Calculated properties

According to DFT-LDA, the polar Pca2₁ phase of HfO2 with 12.5 cat.% Y and compensating vacancies on 3.12% of O sites, the Y filling adjacent cation planes perpendicular to b in turn (Hf28Y4O62 cell at zero stress, coherent polarization reversal along the Pbcm pathway, O ions moving across the cation planes) (remark: the same calculation in r2SCAN+rVV10 missed its lab check; real films switch at far lower fields) has an intrinsic E_c from the steepest slope of the path (forward) of 18.7 MV/cm and a homogeneous-switching coercive field from the path's steepest slope, backward of 19.9 MV/cm.
According to transition-state theory on r2SCAN+rVV10 with PBEsol's prefactor, a W monomer at a close-packed step on Pd(100) (remark: this method missed its lab check on barriers; the adatom is metastable, as it's lower once it enters or rearranges the surface; the slab's magnetism may be an artefact) has a hopping rate per path along the step edge, at its foot, at 25 °C of 3.1e-08 s⁻¹, a hopping rate per path along the step edge, at its foot, at 100 °C of 0.00033 s⁻¹, a hopping rate per path along the step edge, at its foot, at 250 °C of 13 s⁻¹ and a hopping rate per path along the step edge, at its foot, at 400 °C of 4700 s⁻¹.
At the r2SCAN+rVV10 level, the reaction O-H* + SiCl4 + pyridine → O-SiCl3* + pyridine·HCl (first ligand exchange) on low-cristobalite SiO2(101) carrying 4.9 single (Q³) SiOH groups per 100 Å² (A_cell = 1.63 nm²) shows a length of the newly formed Si–O bond in the product of 1.60 Å.
At the PBEsol on HSE06 geometries level, the Va_O-Mg_Ti associate in rutile O2Ti (charge +1, spin 1/2, about C1 symmetry, nucleus: O with 2 Ti at 1.99 to 2.24 Å and 1 Mg at 2.00 Å, with the most spin) (remark: this charge is never the stable one) shows a ¹⁷O hyperfine coupling (A_xx + A_yy + A_zz)/3 of -21.2 MHz, an A_dip(¹⁷O) (A∥ = A_iso + 2A_dip) of -80.4 MHz, a C_Q(¹⁷O) of -6.98 MHz and an atomic spin population (Voronoi partitioning) of 0.551 electrons.
According to r2SCAN+rVV10, wurtzite GaN with 33.3% Lu on the cation sublattice ((0001) layer under equibiaxial strain of -3%, one Ga32Lu16N48 special quasi-random cell, domain-wall-free polarity inversion through the h-BN-like layered structure) (remark: not checked against measurements) has a ferroelectric switching energy barrier of 483.5 meV per formula unit, an energy of the switched state referenced to the as-built state, dopants staying on the same sites of 2.8 meV per formula unit and a ½ΔP on switching, c-axis component of 126.3 μC/cm2.
At the r2SCAN meta-GGA level, an O atom (bonded to 4 In; to 3 In without the defect; 3.06 Å from the defect) at interstitial H (charge -1; as a hydroxyl; nearest metals In at 2.6 Å, In at 2.7 Å, In at 2.7 Å, In at 2.9 Å and In at 2.9 Å) in glassy In2O3 (remark: such values missed their lab check; a learned potential made the glass; metals trap two of the electrons, and in HSE06 such forms are almost never as stable as charge +1; includes a lasting rearrangement of the glass) shows a ¹⁷O C_Q of 1.39 MHz and a η_Q of 0.60.
According to ωB97X-D3(BJ), gaseous Co(CO)2(NO)(PMe3)⁻ (doublet, anion of: dicarbonyl(nitrosyl)(trimethylphosphine)cobalt) has a Co Hirshfeld charge of -0.16 e, a lowest net charge of one carbonyl ligand from Hirshfeld population analysis of -0.27 e, a maximum Hirshfeld ligand charge q_max(CO) of -0.23 e, a Hirshfeld group charge of the nitrosyl of -0.40 e, a sum of Hirshfeld atomic charges over the trimethylphosphine ligand of 0.05 e and a Co Hirshfeld spin population of -0.60.
At the transition-state theory with Eckart tunneling on PW6B95-D3(BJ)//ωB97X-D3(BJ) level, the gas-phase oxidative addition PtCl2(CO) + H2S → PtH(SH)Cl2(CO) (remark: the same calculation in ωB97M-V missed its lab check on rates; overstated, as the saddle lies below the reactants; may be far slower at low pressure; the pair may be trapped as a complex) shows a log10(k_∞/cm³ molecule⁻¹ s⁻¹) at 100 °C of -11.7, a log10(k_∞/cm³ molecule⁻¹ s⁻¹) at 200 °C of -12.1, a log10(k_∞/cm³ molecule⁻¹ s⁻¹) at 300 °C of -12.3 and a log10(k_∞/cm³ molecule⁻¹ s⁻¹) at 400 °C of -12.4.
According to rev-vdW-DF2, the band of the antisymmetric W-C stretch of C bonded to O and three W (one mode per cell) at the reacting site after the step Ru(dmbd)(CO)3 → Ru(dmbd)(CO)2* + CO* (dmbd = 2,3-dimethylbutadiene) on bare W(110) (1.1 nm² cell) (remark: not checked against measurements; the product may have lower forms) has an infrared intensity per cell for polarization perpendicular to the surface of 0.5 km/mol.
According to binary-encounter-Bethe (BEB) theory on G0W0 levels//ωB97X-D3(BJ), gaseous MgCp(CF3) (name: (cyclopentadienyl)(trifluoromethyl)magnesium) (remark: not checked against measurements) has a total electron-impact ionization cross section Q_ion(70 eV) of 18.6 Å², a total electron-impact ionization cross section Q_ion(100 eV) of 18.5 Å², a total electron-impact ionization cross section Q_ion(200 eV) of 15.3 Å², a total electron-impact ionization cross section Q_ion(500 eV) of 9.34 Å² and a total electron-impact ionization cross section Q_ion(1000 eV) of 5.76 Å².
At the ωB97M-V//r2SCAN+rVV10 level, the ligand transfer F* + TiCl4 → Cl* + TiFCl3, which hands Cl to a top Hf atom (originally bonded to 5 F and 3 O; already with 2 Cl in place of as many F; already 2.8 Å from its original site) on m-HfO2(-111) fluorinated to 18.3 F per nm² (1.31 nm² slab cell) (remark: r2SCAN+rVV10 missed its lab check on barriers; a higher saddle may lie on the way; a ligand has nearly transferred in the adsorbed state; a lower path may exist; a more strongly bound state lies off this path; includes a rearrangement after desorption; the barrier may be largely the molecule's release from another site; the starting surface has a lower form; the surface is metastable, as it has a lower form) shows an effective activation energy E_a,eff (largest uphill climb from any state to a later one, desorption included) of 1.60 eV.
According to rev-vdW-DF2, Al(CH3CH(CH2)CH3)Cl* → AlCl* + CH3CH(CH2)CH3* on the Al/Ru-terminated RuAl(110) surface (remark: this method missed its lab check) has a forward activation barrier from the adsorbed reactant of 0.27 eV.
At the r2SCAN-D4/SMD//B3LYP-D4 level, the reaction of H3PO4 with Al(OH)2(NH2)(H2O) in aqueous solution to form NH3 and P(O)(OH)2(OAl(OH)2(H2O)) (undissociated solutes at 1 mol L⁻¹ in pure water, no explicit solvent molecules) (remark: checked against only a few measurements) shows a Gibbs free energy change for the reaction at 25 °C of -13.1 kJ mol⁻¹.
According to r2SCAN ΔSCF on r2SCAN+rVV10 geometries, a surface Zr atom (bonded to 6 O and H; 1.8 Å below the adsorbate-free surface's top heavy atom) beside intact adsorbed SiH2(NHtBu)2 on OH-terminated m-ZrO2(-111) (4.5 bridging OH nm⁻²) (adsorption density 0.75 nm⁻²) (remark: its lab check passed, but had no case like this; a bond of the surface opens; less sure for a transition metal in a compound) has a Zr 3d5/2 chemical shift referenced to the substrate's own Zr 3d5/2 line of 0.05 eV, an initial-state part of BE(Zr 3d5/2) − BE(substrate Zr 3d5/2) of 0.04 eV and a ΔBE_final(Zr 3d5/2) vs. substrate peak of 0.01 eV.
At the r2SCAN+rVV10//rev-vdW-DF2 level, CH3C(CH2)N(ads) → CH2C(CH2)N(ads) + H(ads) on NiSi(010) (Ni/Si termination, b < a < c) (remark: not checked against measurements) shows a surface reaction energy ΔE, each adsorbate in its own cell of -0.26 eV.
According to rev-vdW-DF2, HOAc on an otherwise adsorbate-free Ni(100) facet (undissociated, 1.04 molecules/nm²) has a minimum C-Ni distance between adsorbate C and surface Ni of 1.98 Å.